With PBEsol, we obtain for YCd2BiO6 in R3, #146 an electron effective mass of 0.25 m0.
With r2SCAN+D3(BJ)-ATM, we obtain for ScNbO4 in I41/a, #88 an electron effective mass of 1.84 m0.
With PBEsol, we obtain for Li2Ba2ZrS5 in C2/m, #12 an electron effective mass of 0.49 m0.
Calculations on KN3 in R-3m, #166 with MS1 yield an electron effective mass of 1.03 m0.
With TASK, we obtain for Ga4Al2P3As3 in P-4m2 an electron effective mass of 0.31 m0.
With BLYP, we obtain for Sn4S7Te in R3m an electron effective mass of 0.44 m0.
With r2SCAN+D3(BJ), we obtain for Hf2Se4Br3Cl in P1 (remark: doubtful) an electron effective mass of 1.50 m0.
Calculations on MgHg2Zn3Se6 in P3m1, #156 with r²SCAN yield an electron effective mass of 0.08 m0.
Calculations on TlGeSbI6 in P312, #149 with r²SCAN yield an electron effective mass of 0.45 m0.
Calculations on ordered Rb0.5K0.5AgSe in P4mm, #99 with TM yield an electron effective mass of 0.15 m0.
Calculations on PbCd3S4 in Cm, #8 with r²SCAN yield an electron effective mass of 0.47 m0.
With r²SCAN, we obtain for ordered Hg0.2Zn0.8Se0.2Te0.8 in Cm, #8 an electron effective mass of 0.09 m0.
With MS0, we obtain for CsLaSe2 in P-3m1, #164 an electron effective mass of 0.66 m0.
Calculations on ordered TiPtGe0.5Si0.5 in R3m, #160 with MGGAC yield an electron effective mass of 0.58 m0.
With vdW-DF-cx, we obtain for NaAsS2 in R-3m, #166 an electron effective mass of 0.21 m0.
Calculations on ordered In0.5Ga0.5AlO3 in R-3, #148 with r2SCAN+D3(BJ) yield an electron effective mass of 0.34 m0.
Calculations on InAl3P3Sb in P3m1 with TASK yield an electron effective mass of 0.36 m0.
Calculations on SrCa2Cd3O6 in C2/m, #12 with PBEsol yield an electron effective mass of 0.27 m0.
Calculations on Sr2PCl in R-3m, #166 (using the Ba2PCl cell parameters) with PBEsol yield an electron effective mass of 0.28 m0.
With r²SCAN, we obtain for Cd2HgS2Te in Imm2 an electron effective mass of 0.06 m0.
Calculations on Sc4Au4Sn3Ge in P-43m with r²SCAN (remark: doubtful: the gap is so narrow that the bands may be inverted) yield an electron effective mass of 0.55 m0.
Calculations on CsGaSe2 in C2/c with PBEsol (remark: doubtful) yield an electron effective mass of 0.62 m0.
Calculations on RbCsZn2P2 in P-3m1 with HSE06 yield an electron effective mass of 0.39 m0.
Calculations on Rh4SbAs3Se4 in R3, #146 with PBEsol yield an electron effective mass of 0.43 m0.
Calculations on La4Te3SeCl4 in Fmm2, #42 with r²SCAN yield an electron effective mass of 1.34 m0.
With r2SCAN+D3(BJ), we obtain for Ca2AgAlS4 in I-42m, #121 an electron effective mass of 0.30 m0.
With LDA, we obtain for ordered Mg0.25Cd0.25Zn0.5S in R3m, #160 an electron effective mass of 0.18 m0.
Calculations on Ba2SrIn3Sn3H3 in R3, #146 with SCAN yield an electron effective mass of 0.03 m0.
Calculations on LiHg2TlTe2Se2 in C2, #5 with HSE06 yield an electron effective mass of 0.08 m0.
With PBEsol, we obtain for Fr2Na3ICl4 in Cm, #8 an electron effective mass of 0.34 m0.
Calculations on SrCa2As2 in P-3m1, #164 with GLLB-SC yield an electron effective mass of 0.76 m0.
With r²SCAN, we obtain for ordered K1.5Rb0.5Sn0.5Ge0.5As2 in P1, #1 (remark: doubtful) an electron effective mass of 1.11 m0.